Computed values

Calculations on YRhPdIn (#216) with LDA yield an electronic DOS in a window of about ±0.2 eV centered on the Fermi energy of 0.680 states/eV per atom and a ⟨v_F⟩ of 4.815 10⁵ m/s. Calculations on Ni3Ge(1 0 0) surface (#139) (thickness t = 3.6 Å) with SCAN+rVV10 (remark: doubtful) yield an electronic DOS in a window of about ±0.2 eV centered on the Fermi energy of 1.065 states/eV per atom. With r2SCAN+D3(BJ), we obtain for the (10-10) surface of Nb2Cu3Al (P63/mmc) (8.5 Å film) an electronic DOS in a window of about ±0.2 eV centered on the Fermi energy of 0.681 states/eV per atom, a DOS spin polarization near E_F of -12.34 % and a maximum local spin moment of 0.426 μB. Calculations on a (110)-oriented slab of La4Sc (around 8 Å thick, {100} surface in the parent cubic setting) with vdW-DF3-opt2 yield an electronic DOS in a window of about ±0.2 eV centered on the Fermi energy of 1.783 states/eV per atom. Calculations on LaCoBN (#129) with r2SCAN yield an electronic DOS in a window of about ±0.2 eV centered on the Fermi energy of 0.220 states/eV per atom. With r2SCAN, we obtain for NiAuSnBi(11-20) surface (#156) (thickness t = 4.2 Å) an electronic DOS in a window of about ±0.2 eV centered on the Fermi energy of 0.592 states/eV per atom. With HSE06, we obtain for the (3 1 1) surface plane of awaruite (Ni3Fe) (thickness t = 5.3 Å) (remark: doubtful: the run may have ended in a false, metastable or unconverged electronic or spin state) an electronic DOS in a window of about ±0.2 eV centered on the Fermi energy of 0.257 states/eV per atom, a DOS spin polarization near E_F of -7.83 % and a maximum local spin moment of 3.410 μB. Calculations on LaZnAsN(11-20) surface (#186) (thickness t = 10.0 Å) with r2SCAN yield an electronic DOS in a window of about ±0.2 eV centered on the Fermi energy of 0.752 states/eV per atom.